DFT results

Q: What does r2SCAN give for Al3 Cu1 P2 Te2 (space group P4̄m2, tetragonal)?
A: The total magnetic moment per atom is 0.0 μ_B/atom.

Task: estimate the r2SCAN result for Ca1 Sr1 Zn1 (space group Pnma, orthorhombic).
Answer: mass density 3.13 g/cc, formation energy with respect to competing phases 39 meV/atom, cohesive energy per atom 1.91 eV per atom and total density of states (TDOS) at EF 0.94 per eV per atom